amorphous SiO2 with 4.1 OH/nm², band of the O-H stretch of weakly hydrogen-bonded OH bonded to Hf and Si (one mode per cell) at the reacting site before the step (O)2HfCl2* + H2O → (O)2HfCl(OH)* + HCl (earlier: HfCl4 binds at O-H and loses Cl as HCl, then the grafted group loses Cl as HCl to another O-H), computational cell 1.5 nm² in area
functional: r2SCAN+rVV10
remark: not checked against measurements; one small patch, and a learned potential made the glass
per-cell infrared absorption intensity for light polarized normal to the surface: 29 km/mol